Q: What does ωB97M-V//ωB97X-D3(BJ) give for the gas-phase ion-pair formation e⁻ + VO(OH)2 → V(OH)2⁺ + O⁻ + e⁻ (remark: not checked against measurements; unsure, as CCSD(T) disagrees)?
A: The thermochemical threshold energy at 0 K is 11.85 eV.

Task: estimate the ωB97M-V//ωB97X-D3(BJ) result for the CF₃CHF⁺ + F + 2e⁻ channel in electron ionization of gaseous C₂HF₅ (parent molecule: pentafluoroethane).
Answer: thermochemical threshold energy at 0 K 14.59 eV

Task: estimate the ωB97M-V//ωB97X-D3(BJ) result for the gas-phase dissociative electron attachment e⁻ + InHMe2 → InMe2⁻ + H (remark: not checked against measurements).
Answer: thermochemical threshold energy at 0 K 1.82 eV

Q: What does ωB97M-V//ωB97X-D3(BJ) give for the gas-phase dissociative ionization e⁻ + SeH(NHMe) → Se(NHMe) + H⁺ + 2 e⁻ (remark: not checked against measurements)?
A: The thermochemical threshold energy at 0 K is 16.19 eV.